DFT results

| Compound | Symmetry | System | Theory | Remark | Electron effective mass m* [m_e] |
|---|---|---|---|---|---|
| InAl3P2Sb2 | Cmm2 | - | DFT-r2SCAN | - | 0.22 |
| RbInAsH | P3m1 | - | optPBE-vdW | - | 0.07 |
| InSbGeTe4 | R3m | - | TASK | - | 0.20 |
| Li2In2STe3 | C2 | - | DFT-PBEsol | - | 0.20 |
| Be2Zn3S2Se3 | R3m | - | DFT-PBEsol | - | 0.18 |
| SrSnTe2 | R-3m | - | rSCAN | - | 0.22 |
| Rb2AcYTe2S2 | P2/m | - | DFT (LDA) | doubtful | 0.47 |
| CdTiTeO6 | P312 | - | DFT-r2SCAN | - | 0.52 |
| Na3SH | Pm-3m | - | DFT-HSE06 | - | 0.37 |
| Ga6NP4As | R3 | - | DFT-r2SCAN | - | 0.11 |
| Na2InPS4 | I-42m | - | r²SCAN+SOC | doubtful | 0.59 |
| Cs2BaCaZnSe4 | Cm | - | DFT-r2SCAN | - | 0.32 |
| RbPtO6I | P312 | - | r²SCAN+D3(BJ)-ATM | doubtful | 1.92 |
| Sn3SSe5 | P3m1 | - | r²SCAN+D3(BJ) | - | 0.35 |
| MgZn4Te3Se2 | P1 | - | DFT (LDA) | - | 0.09 |
| Mg3Cd2HgSe6 | P3m1 | - | DFT-PBEsol | - | 0.09 |
| CaMgSe2 | R-3m | - | DFT-r2SCAN | - | 0.43 |
| SrSnO2 | Pmmn | - | r²SCAN+rVV10 | - | 0.67 |
| Sc4AlIn3O12 | P-1 | - | DFT-r2SCAN | - | 0.49 |
| Bi2ZrO5 | Cmc2_1 | - | DFT-HSE06 | - | 0.42 |
| Al3Tl2P3S3 | Pm | - | optB88-vdW | - | 0.20 |
| Ba2CaCl6 | P-62m | - | DFT-PBEsol | - | 0.57 |
| Na2ZrF6 | P-31m | - | DFT-PBEsol | doubtful | 5.95 |
| LiYS2 | R3m | - | DFT-r2SCAN | - | 0.73 |
| Mg3BN3 | P4/mmm | - | mBJ | - | 0.37 |
| AgCaAlTe3 | P1 | - | DFT-r2SCAN | doubtful | 0.23 |
| Ba2ScO3F | P4/nmm | - | r²SCAN+D3(BJ)-ATM | - | 0.63 |
| YBiCu2O4 | P-6m2 | SL with (m, n) = (2, 2) | DFT-PBEsol | - | 0.56 |
| GaB2NP2 | P3m1 | - | BLYP | - | 0.24 |
| NaTaF6 | P4_2/mcm | - | mBEEF | doubtful | 7.23 |
| Mg5Hg2S6Se | Imm2 | - | DFT-PBEsol | - | 0.21 |
| CaPb2SnTe4 | P2/m | - | DFT-r2SCAN | doubtful | 0.14 |